{"compound": "tetragonal germanium phosphide", "system": "(101) face, outermost layer P, subsurface Ge", "method": "r²SCAN", "work function [eV]": 4.62}
{"compound": "NdPd2Si2", "space_group": "I4/mmm", "system": "(001) surface, ending in half a plane of Nd over Si", "method": "r²SCAN", "work function [eV]": 2.53}
{"compound": "MoSi2-type Ti2Zn", "space_group": "I4/mmm", "system": "(101) surface, ending in half a plane of Zn over Ti", "method": "r²SCAN", "work function [eV]": 3.96}
{"compound": "Y₃C₂", "space_group": "P3̄m1", "system": "(0001) face, outermost layer Y, subsurface C", "method": "r2SCAN+rVV10", "work function [eV]": 3.67}
{"compound": "La₂NiBi", "space_group": "Pnma", "system": "(100) face, outermost layer Ni, subsurface La", "method": "r2SCAN+rVV10", "work function [eV]": 2.41}
{"compound": "Y₃GaS", "space_group": "Cmcm", "system": "(130) face, outermost layer YGa, subsurface 2 Y", "method": "r2SCAN+rVV10", "work function [eV]": 3.33}
{"compound": "Ru₃Si", "space_group": "P4/mmm", "system": "(102) face, outermost layer Ru, subsurface RuSi", "method": "r²SCAN", "work function [eV]": 5.12}
{"compound": "Ru2AlSn", "space_group": "Fm-3m", "system": "(111) surface, ending in Ru over Al", "method": "r²SCAN", "work function [eV]": 4.41}
{"compound": "YbNi4Au", "space_group": "F-43m", "system": "(110) surface, ending in 2 Ni over YbNi2Au", "method": "r²SCAN", "work function [eV]": 4.09}
{"compound": "Bi₆VO₁₂", "space_group": "R3̄", "system": "(011̄2) face, outermost layer O, subsurface Bi and O", "method": "r²SCAN", "work function [eV]": 4.90}
{"compound": "BaIrZnGa₂", "space_group": "P4/mmm", "system": "(100) face, outermost layer BaGa, subsurface IrZnGa", "method": "r²SCAN", "work function [eV]": 2.65}
{"compound": "BaZn13", "space_group": "Fm-3c", "system": "(111) surface, ending in 3 Zn over 3 Zn and Zn", "method": "r²SCAN", "work function [eV]": 4.04}
{"compound": "scandium monocarbide (ScC)", "space_group": "Pnma", "system": "(100) face, outermost layer Sc, subsurface Sc and 4 C", "method": "r²SCAN", "work function [eV]": 2.42}
{"compound": "Ba8AgN2", "space_group": "C2/m", "system": "(001) surface, ending in 3 Ba over Ba", "method": "r2SCAN+rVV10", "work function [eV]": 2.42}
{"compound": "SrRu₂As₂", "space_group": "I4/mmm", "system": "(001) face, outermost layer a half layer of Sr, subsurface As", "method": "r²SCAN", "work function [eV]": 1.56}
{"compound": "Nb₄CuSi", "space_group": "P4/mcc", "system": "(001) face, outermost layer Cu (out of CuSi), subsurface 4 Nb", "method": "r²SCAN", "work function [eV]": 4.59}
{"compound": "HfCoGa", "space_group": "P6̄2m", "system": "(101̄0) face, outermost layer a half layer of HfCoGa, subsurface Ga", "method": "r²SCAN", "work function [eV]": 4.11}
{"compound": "A15 Nb₃Bi", "system": "(100) face, outermost layer Nb₂Bi, subsurface Nb", "method": "r²SCAN", "work function [eV]": 3.92}
{"compound": "VFeB", "space_group": "P6̄2m", "system": "(0001) face, outermost layer Fe₃B₂, subsurface V₃B", "method": "r²SCAN", "work function [eV]": 4.10}
{"compound": "TaW", "space_group": "Cm", "system": "(100) face, outermost layer TaW, subsurface 2 W", "method": "r²SCAN", "work function [eV]": 4.05}
{"compound": "Y₃ScAl₈", "space_group": "R3m", "system": "(011̄2) face, outermost layer 6 Al, subsurface 2 Y", "method": "r²SCAN", "work function [eV]": 4.41}
{"compound": "Mn₂Ir", "space_group": "Cmcm", "system": "(010) face, outermost layer Mn, subsurface Ir", "method": "r²SCAN", "work function [eV]": 4.42}
{"compound": "LaPt₂In₇", "space_group": "I4/mmm", "system": "(001) face, outermost layer 2 In, subsurface Pt", "method": "r²SCAN", "work function [eV]": 3.78}
{"compound": "Ag₄Cu₃F₁₀", "space_group": "I4/mmm", "system": "(103) face, outermost layer F, subsurface Ag", "method": "r²SCAN", "work function [eV]": 6.02}
{"compound": "PrCuCd", "space_group": "P-62m", "system": "(10-10) surface, ending in PrCuCd over Cd", "method": "r²SCAN", "work function [eV]": 3.21}
{"compound": "LaRu3B2", "space_group": "P6/mmm", "system": "(11-21) surface, ending in LaRu2B2 over Ru", "method": "r²SCAN", "work function [eV]": 3.26}
{"compound": "Mn₂CoSn₃", "space_group": "Cmmm", "system": "(010) face, outermost layer Sn, subsurface 2 Mn", "method": "r²SCAN", "work function [eV]": 4.23}
{"compound": "Sc₄Rh₂Pd", "space_group": "R3̄m", "system": "(101̄1) face, outermost layer Sc, subsurface Rh, Sc and Pd", "method": "r²SCAN", "work function [eV]": 2.99}
{"compound": "LuCo₃B₂", "space_group": "P6/mmm", "system": "(101̄0) face, outermost layer B, subsurface 2 Co", "method": "r²SCAN", "work function [eV]": 5.36}
{"compound": "LaNiCuSi₂", "space_group": "P4/nmm", "system": "(100) face, outermost layer LaNiCuSi₂, subsurface LaNiCuSi₂", "method": "r²SCAN", "work function [eV]": 3.84}
{"compound": "V₃GeC", "space_group": "Cmcm", "system": "(010) face, outermost layer a half layer of Ge, subsurface 2 V", "method": "r²SCAN", "work function [eV]": 4.48}
{"compound": "Pt3B", "space_group": "Imm2", "system": "(011) surface, ending in Pt over B", "method": "r²SCAN", "work function [eV]": 5.22}